SiGeO4 [I-4m2]
functional: r2SCAN meta-GGA
remark: without LO-TO splitting
highest zone-center phonon frequency: 892 cm⁻¹

Sn3Ge5 (tin germanide) [Cm], ε_biax = +2% in the (001) plane
functional: MACE-MPA-0 (machine-learned potential)
energy relative to the unstrained cell: 5.585 meV/atom
mean in-plane stress, positive in tension: 1.575 GPa

YInO3 (yttrium indium oxide) [Cm]
functional: GGA-PBEsol
formation energy: -2.6 eV per atom

Nb-Ir-Pb compound NbIrPb [F-43m]
functional: r2SCAN+SOC
mean electron effective mass: 0.27 electron masses

TiS2 [P42/mnm]
functional: HSE06 hybrid DFT
remark: without LO-TO splitting
highest zone-center phonon frequency: 413 cm⁻¹

Na3Ta2BiO9 (sodium tantalum bismuth oxide) [P-3m1]
functional: GGA-PBEsol
remark: without LO-TO splitting
highest zone-center phonon frequency: 919 cm⁻¹

Ti2Nb3N5 (titanium niobium nitride) [P-6m2]
functional: r2SCAN meta-GGA
density of states within about 0.2 eV of the Fermi level: 0.207 states/eV per atom
spin polarisation near the Fermi level: -38.00 %
largest spin moment on one atom: 0.583 μB

CuAlSn [F-43m]
functional: PET-OMat-S (machine-learned potential)
longitudinal speed of sound in a polycrystal: 4.136 km/s
transverse speed of sound in a polycrystal: 2.042 km/s
elastic Debye temperature: 256.2 K

Ba-Ir-Ni-Cu compound BaIrNiCu [R3m], ε_biax = -0.8% in the (0001) plane
functional: DFT-LDA
remark: doubtful
mean Fermi velocity: 2.498 10⁵ m/s

In6PAs4Sb [P3m1]
functional: GFN1-xTB (tight binding)
remark: without LO-TO splitting
highest zone-center phonon frequency: 325 cm⁻¹

SrVO2 (strontium vanadium oxide) [R-3m]
functional: GGA-PBEsol
remark: not the ground state
theoretical band gap: 0.0 eV

Ta3ZrW2 [P4/mmm]
functional: HSE06 hybrid DFT
formation energy: 0.0 eV per atom